Sr-Sn compound SrSn (Pnma, no. 62), Sn-119 Mossbauer data | r2SCAN meta-GGA | isomer shift against CaSnO3 or SnO2 (Sn) 1.97 mm/s | quadrupole splitting (Sn) 1.64 mm/s | field gradient Vzz (Sn) -19.0 ×10²¹ V/m² | field gradient's asymmetry (Sn) 0.49
Y-Rh-Sn compound YRh<sub>2</sub>Sn (I4/mmm, no. 139), Sn-119 Mossbauer data | r2SCAN meta-GGA | isomer shift against CaSnO3 or SnO2 (Sn) 1.52 mm/s | quadrupole splitting (Sn) 0.07 mm/s | field gradient Vzz (Sn) -0.79 ×10²¹ V/m² | field gradient's asymmetry (Sn) 0.00
Mg2Rh3Sn (P-3m1), 119Sn Mössbauer spectrum | r2SCAN meta-GGA | isomer shift against CaSnO3 or SnO2 (Sn) 1.26 mm/s | quadrupole splitting (Sn) 0.07 mm/s | field gradient Vzz (Sn) -0.90 ×10²¹ V/m² | field gradient's asymmetry (Sn) 0.00
Ba2SnTeSe5 (Cmc21), 119Sn Mössbauer spectrum | r2SCAN+rVV10 | isomer shift against CaSnO3 or SnO2 (Sn) 2.18 mm/s | quadrupole splitting (Sn) 0.68 mm/s | field gradient Vzz (Sn) -7.25 ×10²¹ V/m² | field gradient's asymmetry (Sn) 0.91
ordered ZrSn<sub>0.5</sub>Ge<sub>0.5</sub>Te (P-4m2, no. 115), Sn-119 Mossbauer data | r2SCAN meta-GGA | isomer shift against CaSnO3 or SnO2 (Sn) 1.87 mm/s | quadrupole splitting (Sn) 1.98 mm/s | field gradient Vzz (Sn) -23.9 ×10²¹ V/m² | field gradient's asymmetry (Sn) 0.00
Au9InSn2 (P-1), 119Sn Mössbauer spectrum | r2SCAN meta-GGA | isomer shift against CaSnO3 or SnO2 (Sn) 2.32 mm/s | quadrupole splitting (Sn) 0.29 mm/s | field gradient Vzz (Sn) 3.08 ×10²¹ V/m² | field gradient's asymmetry (Sn) 0.98
Ca-Ga-Sn compound CaGaSn (P6<sub>3</sub>/mmc, no. 194), Sn-119 Mossbauer data | r2SCAN meta-GGA | isomer shift against CaSnO3 or SnO2 (Sn) 1.90 mm/s | quadrupole splitting (Sn) 0.67 mm/s | field gradient Vzz (Sn) -8.13 ×10²¹ V/m² | field gradient's asymmetry (Sn) 0.00
molybdenum tin antimonide MoSnSb (Fddd, no. 70), Sn-119 Mossbauer data | r2SCAN meta-GGA | isomer shift against CaSnO3 or SnO2 (Sn) 2.07 mm/s | quadrupole splitting (Sn) -1.09 mm/s | field gradient Vzz (Sn) 11.5 ×10²¹ V/m² | field gradient's asymmetry (Sn) 0.97
chromium tin selenide Cr<sub>3</sub>Sn<sub>2</sub>Se<sub>6</sub> (C2/m, no. 12), Sn-119 Mossbauer data | r2SCAN meta-GGA | isomer shift against CaSnO3 or SnO2 (Sn) 3.68 mm/s | quadrupole splitting (Sn) 0.28 mm/s | field gradient Vzz (Sn) -3.37 ×10²¹ V/m² | field gradient's asymmetry (Sn) 0.29
Y4Pt3Sn (Pmm2), 119Sn Mössbauer spectrum | r2SCAN meta-GGA | isomer shift against CaSnO3 or SnO2 (Sn) 1.84 mm/s | quadrupole splitting (Sn) -0.30 mm/s | field gradient Vzz (Sn) 3.35 ×10²¹ V/m² | field gradient's asymmetry (Sn) 0.68
Ca-Ga-Sn compound Ca<sub>4</sub>Ga<sub>3</sub>Sn (Pmm2, no. 25), Sn-119 Mossbauer data | r2SCAN meta-GGA | isomer shift against CaSnO3 or SnO2 (Sn) 1.87 mm/s | quadrupole splitting (Sn) 0.62 mm/s | field gradient Vzz (Sn) -7.15 ×10²¹ V/m² | field gradient's asymmetry (Sn) 0.48
radium ytterbium tin oxide Ra<sub>2</sub>YbSnO<sub>6</sub> (Fm-3m, no. 225), Sn-119 Mossbauer data | r2SCAN meta-GGA | isomer shift against CaSnO3 or SnO2 (Sn) 0.16 mm/s | quadrupole splitting (Sn) 0.21 mm/s | field gradient Vzz (Sn) -2.57 ×10²¹ V/m² | field gradient's asymmetry (Sn) 0.09
LaScSn (I4/mmm), 119Sn Mössbauer spectrum | r2SCAN meta-GGA | isomer shift against CaSnO3 or SnO2 (Sn) 1.78 mm/s | quadrupole splitting (Sn) 0.05 mm/s | field gradient Vzz (Sn) -0.60 ×10²¹ V/m² | field gradient's asymmetry (Sn) 0.00
bismuth tin sulfide Bi<sub>2</sub>Sn<sub>2</sub>S<sub>5</sub> (P-3m1, no. 164), Sn-119 Mossbauer data | r2SCAN+rVV10 | isomer shift against CaSnO3 or SnO2 (Sn) 3.84 mm/s | quadrupole splitting (Sn) 0.02 mm/s | field gradient Vzz (Sn) -0.21 ×10²¹ V/m² | field gradient's asymmetry (Sn) 0.00
strontium aluminum tin sulfide SrAl<sub>2</sub>SnS<sub>6</sub> (C2/c, no. 15), Sn-119 Mossbauer data | r2SCAN+rVV10 | isomer shift against CaSnO3 or SnO2 (Sn) 1.25 mm/s | quadrupole splitting (Sn) -0.45 mm/s | field gradient Vzz (Sn) 4.79 ×10²¹ V/m² | field gradient's asymmetry (Sn) 0.96
Ti-Ga-Sn compound Ti<sub>6</sub>GaSn (Pm-3, no. 200), Sn-119 Mossbauer data | r2SCAN meta-GGA | isomer shift against CaSnO3 or SnO2 (Sn) 1.50 mm/s | quadrupole splitting (Sn) 0.00 mm/s
PbSnCl4 (P21/c), 119Sn Mössbauer spectrum | r2SCAN+rVV10 | isomer shift against CaSnO3 or SnO2 (Sn) 4.34 mm/s | quadrupole splitting (Sn) -0.31 mm/s | field gradient Vzz (Sn) 3.67 ×10²¹ V/m² | field gradient's asymmetry (Sn) 0.15
ScZnSn2 (P4/mmm), 119Sn Mössbauer spectrum | r2SCAN meta-GGA | isomer shift against CaSnO3 or SnO2 (Sn) 2.27 mm/s | quadrupole splitting (Sn) -1.45 mm/s | field gradient Vzz (Sn) 17.0 ×10²¹ V/m² | field gradient's asymmetry (Sn) 0.41
Cu<sub>2</sub>Mn<sub>3</sub>Sn(PO<sub>4</sub>)<sub>6</sub> (P1, no. 1), Sn-119 Mossbauer data | r2SCAN meta-GGA | isomer shift against CaSnO3 or SnO2 (Sn) -0.21 mm/s | quadrupole splitting (Sn) 0.74 mm/s | field gradient Vzz (Sn) -8.62 ×10²¹ V/m² | field gradient's asymmetry (Sn) 0.46
Y-In-Sn compound YIn<sub>2</sub>Sn (I-4m2, no. 119), Sn-119 Mossbauer data | r2SCAN meta-GGA | isomer shift against CaSnO3 or SnO2 (Sn) 2.13 mm/s | quadrupole splitting (Sn) 0.65 mm/s | field gradient Vzz (Sn) -7.86 ×10²¹ V/m² | field gradient's asymmetry (Sn) 0.00
potassium indium tin chloride KInSnCl<sub>6</sub> (P312, no. 149), Sn-119 Mossbauer data | r2SCAN+rVV10 | isomer shift against CaSnO3 or SnO2 (Sn) 4.42 mm/s | quadrupole splitting (Sn) -0.22 mm/s | field gradient Vzz (Sn) 2.68 ×10²¹ V/m² | field gradient's asymmetry (Sn) 0.00
Y4Sn2N (I4/mmm), 119Sn Mössbauer spectrum | r2SCAN meta-GGA | isomer shift against CaSnO3 or SnO2 (Sn) 1.73 mm/s | quadrupole splitting (Sn) 0.41 mm/s | field gradient Vzz (Sn) -5.00 ×10²¹ V/m² | field gradient's asymmetry (Sn) 0.00
barium tin germanide Ba<sub>2</sub>SnGe<sub>2</sub> (Cmmm, no. 65), Sn-119 Mossbauer data | r2SCAN meta-GGA | isomer shift against CaSnO3 or SnO2 (Sn) 2.44 mm/s | quadrupole splitting (Sn) 2.33 mm/s | field gradient Vzz (Sn) -25.9 ×10²¹ V/m² | field gradient's asymmetry (Sn) 0.73
YPd2Sn (P21/m), 119Sn Mössbauer spectrum | r2SCAN meta-GGA | isomer shift against CaSnO3 or SnO2 (Sn) 1.56 mm/s | quadrupole splitting (Sn) -0.64 mm/s | field gradient Vzz (Sn) 7.66 ×10²¹ V/m² | field gradient's asymmetry (Sn) 0.10